First-principles data

| Formula | Symmetry | System | Theory | Result |
|---|---|---|---|---|
| IrSb$_{2}$ | P2$_{1}$/c | Sn$_{\mathrm{Sb}}$, crystallographic site 4e, x/a = 0.35, y/b = 0.13, z/c = 0.62 | DD-RSH-CAM | (-1/0) acceptor level above the valence band 0.00 eV; (-1/0) acceptor level below the conduction band 0.54 eV |
| Sr$_{3}$B$_{6}$O$_{11}$F$_{2}$ | P2$_{1}$ | V$_{\mathrm{Sr}}$, 2a position (0.44, 0.64, 0.47), optimal growth conditions for forming this defect | r²SCAN with HSE06 band edges | defect formation energy E^f for a mid-gap Fermi level 0.90 eV |